SrCaMg2Ag4 (R-3m, rhombohedral) by r²SCAN -> states at the Fermi level 0.46 per eV per atom
NiAs-type VP (P63/mmc) by r²SCAN -> colour CIELAB (L*) 75, colour CIELAB (a*) 3, colour CIELAB (b*) 3, colour CIELAB (C*) 4
Ba3SrCo4O12 (Pmm2, orthorhombic) by r²SCAN+U -> mean Bader basin volume (Ba) 22.1 Å³, mean Bader basin volume (Sr) 17.3 Å³, mean Bader basin volume (Co) 6.5 Å³, mean Bader basin volume (O) 12.4 Å³
HgZn2Se3 (Cc, monoclinic) by r²SCAN+rVV10 -> mean Bader charge (Hg) 0.43 e, mean Bader charge (Zn) 0.83 e, mean Bader charge (Se) -0.70 e
C5H4BaN2O5 (P-1, triclinic) by r²SCAN+rVV10 -> nearest neighbours (Ba–O) 2.70 Å
Sc3Pd2PtIn3 (P-62m) by r²SCAN (remark: metallic, and in good metals electrons carry most of the heat) -> bulk over shear modulus 3.41, longitudinal sound speed 4.25 km/s, transverse sound speed 1.95 km/s, mean sound speed 2.20 km/s, Debye temperature 243 K, minimum lattice thermal conductivity 0.63 W/(m K)
TiTa5 (Cmmm, orthorhombic) by r²SCAN -> mean Bader charge (Ti) 1.00 e, mean Bader charge (Ta) -0.20 e
C18H12MnN2O4 (P-1, triclinic) by r²SCAN+rVV10 -> largest spin moment within a sphere 4.07 μB
Eu2CmTaO6 (P21/c, monoclinic) by r²SCAN -> other spins edge below the valence band top 2.54 eV, other spins edge above the conduction band bottom 0.31 eV
BaSn3Ge (Cm, monoclinic) by r²SCAN -> computed band gap with spin-orbit coupling 0.00 eV
Ta4Fe2N (Fd-3m, cubic) by r²SCAN -> formation energy -0.5 eV per atom
Ca2LaGeS4Cl3 (Cmc21) by HSE -> computed band gap 3.6 eV
CrRuAs (P-62m, hexagonal) by r²SCAN -> electrons per atom (filled shells, Cr 3d) 5.0, band centre from the Fermi level (filled shells, Cr 3d) -2.01 eV, electrons per atom (filled shells, Ru 4d) 7.4, band centre from the Fermi level (filled shells, Ru 4d) -2.61 eV, electrons per atom (filled shells, As 4s) 1.5, band centre from the Fermi level (filled shells, As 4s) -12.49 eV
CaLaPd2Pt6B2 (P6/mmm, hexagonal) by r²SCAN -> plasma frequency 3.64 eV, rms Fermi velocity 5.85 ×10⁵ m/s, resistivity times mean free path 22.9 ×10⁻¹⁶ Ω m², lowest plasma frequency 3.10 eV, highest plasma frequency 4.53 eV, resistivity times mean free path along best axis 15.3 ×10⁻¹⁶ Ω m²
RbAg3Br4 (I-42m, tetragonal) by r²SCAN+rVV10 -> energy above hull 51 meV/atom, cohesive energy 2.81 eV/atom, density 5.30 g/cm³
Cs2NiTe2 (Immm) by r²SCAN+rVV10 -> distance to the next valence band 0.34 eV